formula; symmetry; case; method; result
silicon; -; substitutional N dopant adjacent to a substitutional N dopant, 0 charge state, D3d symmetry; PBEsol at r2SCAN's lattice; "average N–Si bond length (3 bonds) for the second of the defect's two N atoms (64-site supercell, single k-point) 1.837 Å; average distance between one of the two defect N atoms and 3 neighboring Si atoms (64-site supercell, single k-point) 1.837 Å"
4H-silicon carbide; P63mc; N replacing C adjacent to a C vacancy defect, 4H structure, net charge -1, Cs-symmetric geometry; PBEsol at r2SCAN's lattice; ⟨d(N–Si)⟩ over 3 Si neighbors of the defect N 1.805 Å